Computed values

amorphous In2O3, O atom (bonded to 4 In; 2.34 Å from the defect) at interstitial H (charge -1; as a hydroxyl; nearest metals In at 2.5 Å, In at 2.5 Å, In at 2.6 Å, In at 2.8 Å and In at 2.8 Å) | DFT-r2SCAN (remark: such values missed their lab check; a learned potential made the glass; it may ionize in a larger cell; metals trap two of the electrons, and in HSE06 such forms are almost never as stable as charge +1; includes a lasting rearrangement of the glass) | C_Q(¹⁷O) 3.99 MHz | η (EFG) 0.33
amorphous InGaZnO4, O atom (bonded to 2 In and 2 Zn; 3.98 Å from the defect) at an O vacancy (charge +2; the missing O was bonded to 2 In and 2 Zn; nearest metals Zn at 2.2 Å, In at 2.4 Å, In at 2.4 Å, Ga at 3.0 Å and Zn at 3.5 Å) | HSE06 on r2SCAN geometries (remark: such values missed their lab check; a learned potential made the glass; includes a lasting rearrangement of the glass) | C_Q(¹⁷O) -2.41 MHz
amorphous InGaZnO_x (In/Ga/Zn molar ratio 4/2/3), O atom (bonded to 3 In; to 3 In and 1 Zn without the defect; 2.70 Å from the defect) at an O vacancy (charge +2; the missing O was bonded to 2 In and 1 Zn; nearest metals Zn at 2.0 Å, In at 2.4 Å, In at 2.6 Å, In at 3.1 Å and Zn at 3.1 Å) | HSE06 on r2SCAN geometries (remark: such values missed their lab check; a learned potential made the glass) | C_Q(¹⁷O) 4.06 MHz
amorphous InGaZnO_x (In/Ga/Zn molar ratio 4/1/1), O atom (bonded to 2 In and 2 Zn; 2.99 Å from the defect) at interstitial H (charge -1; as H on metal; nearest metals In at 1.8 Å, In at 2.1 Å, Zn at 2.2 Å, Zn at 2.8 Å and Ga at 3.0 Å) | DFT-r2SCAN (remark: such values missed their lab check; a learned potential made the glass; the structure isn't a minimum in HSE06; usually not the lowest form at this charge) | C_Q(¹⁷O) -2.27 MHz | η (EFG) 0.74
non-crystalline In-Zn oxide of metal composition In:Zn = 1:2, O atom (bonded to 2 In and 2 Zn at 1.91 to 2.36 Å), sample 1, generated by quenching, no defect introduced | LAK on r2SCAN geometries (remark: such values missed their lab check; a learned potential made the glass) | C_Q(¹⁷O) 2.15 MHz
amorphous InGaZnO_x (In/Ga/Zn molar ratio 1/3/2), O atom (bonded to 1 In, 1 Ga and 1 Zn; 3.19 Å from the defect) at an O vacancy (charge 0; the missing O was bonded to 2 Ga and 1 Zn; nearest metals Ga at 1.5 Å, Ga at 1.8 Å, Zn at 2.7 Å, Ga at 3.4 Å and Zn at 3.5 Å) | HSE06 on r2SCAN geometries (remark: such values missed their lab check; a learned potential made the glass) | C_Q(¹⁷O) 4.15 MHz
amorphous InGaZnO_x (In/Ga/Zn molar ratio 2/1/1), O atom (bonded to 2 In and 1 Ga at 1.83 to 2.16 Å), sample 7, generated by quenching, no defect introduced | r2SCAN with semicore states (remark: such values missed their lab check; a learned potential made the glass) | C_Q(¹⁷O) 5.36 MHz
amorphous In-Ga oxide (In:Ga = 1:2), O atom (bonded to 3 Ga at 1.84 to 1.96 Å) (the lower in coupling of 2 such), defect-free, quenched sample 2 | LAK on r2SCAN geometries (remark: such values missed their lab check; a learned potential made the glass) | C_Q(¹⁷O) 4.91 MHz
amorphous InGaZnO_x (In/Ga/Zn molar ratio 5/1/3), O atom (bonded to 2 In and 2 Zn at 1.96 to 2.18 Å), sample 2, generated by quenching, no defect introduced | LAK on r2SCAN geometries (remark: such values missed their lab check; a learned potential made the glass; the sign means little, as η is near 1) | C_Q(¹⁷O) 1.73 MHz
non-crystalline In-Ga oxide of metal composition In:Ga = 1:1, O atom (bonded to 1 In and 2 Ga; 3.01 Å from the defect) at interstitial H (charge -1; as a hydroxyl; nearest metals Ga at 2.5 Å, In at 2.7 Å, Ga at 2.8 Å, In at 3.1 Å and Ga at 3.3 Å) | HSE06 on r2SCAN geometries (remark: such values missed their lab check; a learned potential made the glass; it may ionize in a larger cell; metals trap two of the electrons, and in HSE06 such forms are almost never as stable as charge +1; includes a lasting rearrangement of the glass) | C_Q(¹⁷O) 4.09 MHz
amorphous InGaZnO_x (In/Ga/Zn molar ratio 2/3/1), O atom (bonded to 2 Ga and 1 Zn; 2.94 Å from the defect) at interstitial H (charge -1; as a hydroxyl; nearest metals Ga at 2.3 Å, Ga at 2.4 Å, Ga at 2.5 Å, In at 2.5 Å and In at 2.8 Å) | DFT-r2SCAN (remark: such values missed their lab check; a learned potential made the glass; it may ionize in a larger cell; metals trap two of the electrons, and in HSE06 such forms are almost never as stable as charge +1) | C_Q(¹⁷O) 4.20 MHz | η (EFG) 0.73
amorphous InGaZnO_x (In/Ga/Zn molar ratio 2/2/1), O atom (bonded to 1 Ga and 2 Zn at 1.84 to 1.95 Å), sample 5, generated by quenching, no defect introduced | r2SCAN with semicore states (remark: such values missed their lab check; a learned potential made the glass; the sign means little, as η is near 1) | C_Q(¹⁷O) -3.50 MHz
non-crystalline In-Zn oxide of metal composition In:Zn = 1:3, O atom (bonded to 4 Zn; 3.67 Å from the defect) at interstitial H (charge -1; as a hydroxyl; nearest metals In at 2.4 Å, Zn at 2.5 Å, Zn at 2.6 Å, Zn at 2.8 Å and Zn at 2.9 Å) | DFT-r2SCAN (remark: such values missed their lab check; a learned potential made the glass; it may ionize in a larger cell; metals trap two of the electrons, and in HSE06 such forms are almost never as stable as charge +1; includes a lasting rearrangement of the glass) | C_Q(¹⁷O) -1.70 MHz | η (EFG) 0.19
non-crystalline Ga-Zn oxide of metal composition Ga:Zn = 2:1, O atom (bonded to 1 Ga and 2 Zn at 1.85 to 1.90 Å), sample 1, generated by quenching, no defect introduced | r2SCAN with semicore states (remark: such values missed their lab check; a learned potential made the glass) | C_Q(¹⁷O) 5.13 MHz
amorphous InGaZnO_x (In/Ga/Zn molar ratio 3/1/1), O atom (bonded to 2 In and 2 Ga; 2.77 Å from the defect) at interstitial H (charge -1; as H on metal; nearest metals Zn at 1.7 Å, In at 1.9 Å, In at 3.0 Å, In at 3.3 Å and Ga at 3.4 Å) | LAK on r2SCAN geometries (remark: such values missed their lab check; a learned potential made the glass; usually not the lowest form at this charge) | C_Q(¹⁷O) 3.09 MHz
amorphous In-Ga-Zn oxide (In:Ga:Zn = 1:3:6), O atom (bonded to 1 In, 2 Ga and 1 Zn at 1.81 to 2.32 Å), defect-free, quenched sample 2 | r2SCAN with semicore states (remark: such values missed their lab check; a learned potential made the glass) | C_Q(¹⁷O) -4.25 MHz
non-crystalline Ga-Zn oxide of metal composition Ga:Zn = 1:1, O atom (bonded to 2 Ga and 1 Zn; 3.43 Å from the defect) at an O vacancy holding two H (charge +2; as one H on metal and a hydroxyl; the missing O was bonded to 2 Ga and 2 Zn; nearest metals Ga at 1.8 Å, Zn at 2.6 Å, Zn at 2.9 Å, Ga at 3.0 Å and Zn at 3.1 Å) | DFT-r2SCAN (remark: such values missed their lab check; a learned potential made the glass) | C_Q(¹⁷O) 6.88 MHz | η (EFG) 0.51
amorphous InGaZnO_x (In/Ga/Zn molar ratio 1/4/1), O atom (bonded to 3 Ga; 3.57 Å from the defect) at an O vacancy holding two H (charge +2; as one H on metal and a hydroxyl; the missing O was bonded to 1 In and 2 Ga; nearest metals Ga at 1.6 Å, Ga at 2.0 Å, In at 2.6 Å, Ga at 3.2 Å and Ga at 3.3 Å) | LAK on r2SCAN geometries (remark: such values missed their lab check; a learned potential made the glass) | C_Q(¹⁷O) 3.75 MHz
amorphous In-Ga-Zn oxide (In:Ga:Zn = 1:1:4), O atom (bonded to 2 Ga and 1 Zn; 3.23 Å from the defect) at an O vacancy (charge +2; the missing O was bonded to 1 Ga and 3 Zn; nearest metals Zn at 2.2 Å, Zn at 2.4 Å, Ga at 2.4 Å, Zn at 2.6 Å and Ga at 3.1 Å) | HSE06 on r2SCAN geometries (remark: such values missed their lab check; a learned potential made the glass) | C_Q(¹⁷O) 4.17 MHz
amorphous InGaZnO_x (In/Ga/Zn molar ratio 1/1/2), O atom (bonded to 1 Ga and 3 Zn; 3.28 Å from the defect) at an O vacancy holding one H (charge +1; as H on metal; the missing O was bonded to 1 In, 1 Ga and 2 Zn; nearest metals Zn at 1.9 Å, Ga at 1.9 Å, In at 2.2 Å, Zn at 2.4 Å and In at 3.4 Å) | DFT-r2SCAN (remark: such values missed their lab check; a learned potential made the glass) | C_Q(¹⁷O) 2.15 MHz | η (EFG) 0.67
amorphous InGaZnO_x (In/Ga/Zn molar ratio 3/1/2), O atom (bonded to 3 In and 1 Ga at 1.85 to 2.38 Å), sample 6, generated by quenching, no defect introduced | LAK on r2SCAN geometries (remark: such values missed their lab check; a learned potential made the glass) | C_Q(¹⁷O) 2.78 MHz